Q: What does r²SCAN give for rhombohedral CoAl2Cr3S8 (R3m)?
A: The mean Bader charge (Co) is 0.76 e, the mean Bader charge (Al) is 2.35 e, the mean Bader charge (Cr) is 1.40 e and the mean Bader charge (S) is -1.21 e.

Q: What does r²SCAN give for orthorhombic NaScB14 (Imma)?
A: The formation energy is -0.27 eV/atom.

Task: estimate the r²SCAN+SOC result for tetragonal SrCaSn (P4/nmm).
Answer: valence spin splitting 0.00 meV, valence spin splitting coefficient α 0.00 eV Å, conduction spin splitting 0.00 meV and conduction spin splitting coefficient α 0.00 eV Å

Q: What does r²SCAN give for tetragonal CaNi4Si2 (I4/mcm)?
A: The permittivity at 633 nm (ε1) is -5.8 and the permittivity at 633 nm (ε2) is 11.